Task: estimate the MACE-MPA-0 (machine-learned potential) result for Hf4Pt3NiGe4 (R3m) (remark: without LO-TO splitting).
Answer: top zone-centre optical mode 226 cm^-1